Simulation summary

Task: estimate the DFT (r2SCAN) result for the Ba6N2P(0 1 0) surface in C2/m, #12 (slab thickness = 6.2 Å).
Answer: surface energy γ 0.4 J m⁻²

Q: What does PET-OMat-S (machine-learned potential) give for Au replacing Pt (Au_Pt) in Ca2PtSi (calcium platinum silicide) in R3m, #160 (1-in-7 replacement)?
A: The substitution energy E_sub is 0.9 eV.

Task: estimate the DFT (r2SCAN) result for the (11-20) surface of V3Cr2Al2 in R-3m (10.5 Å film) (remark: doubtful).
Answer: mean nearest-neighbour (NN) spacing 2.518 Å, distance between the top and bottom atomic planes of the slab 8.547 Å and minimum atomic pair distance r_min 2.440 Å

Task: estimate the hybrid DFT (HSE06) result for Ti replacing Y (Ti_Y) (site 2 of 2) in CaY2ZrO6 (calcium yttrium zirconium oxide) in R3, #146 (1-in-8 replacement) (remark: doubtful: it includes the strain energy of another functional's geometry).
Answer: substitution energy E_sub 2.3 eV

Q: What does PET-OMat-S (machine-learned potential) give for a neutral interstitial Cu atom (Cu_i) in BiGaGe3Te6 in Cm, #8 (vs. pure elements, 33 atoms/cell) (remark: doubtful: it includes the strain energy of another functional's geometry)?
A: The ΔEf is 0.4 eV.

Q: What does DFT (PBEsol) give for a (001) slab of intermetallic HfNb6Mo2 (~9 Å thick, indexed on the ordered crystal's axes, outermost Nb replaced by V)?
A: The mean nearest-neighbour (NN) spacing is 2.611 Å, the vertical height h between the lowest and highest atoms is 7.441 Å and the substituent–host NN distance in the slab is 2.419 Å.

Q: What does hybrid DFT (HSE06) give for YZnGa3 in I4mm?
A: The theoretical energy band gap is 0.0 eV.

Task: estimate the rVV10 result for the neutral S vacancy (Vac_S) (site 4 of 4) in TaWV2S8 (tantalum tungsten vanadium sulfide) in P-6m2, #187 (periodic cell with 36 atoms).
Answer: average outward relaxation of the first-neighbor shell around the defect -0.019 Å and maximum host-atom displacement 0.040 Å